First-principles data

According to GGA-PBEsol, orthorhombic Ta3OsRu2Fe3Zn3 (space group Imm2) has a mean distance from Os to its 8 nearest neighbours of 2.610 Å. At the r²SCAN level, orthorhombic V4MnOs5 (space group Amm2) shows a mean distance from Os to its 8 nearest neighbours of 2.628 Å.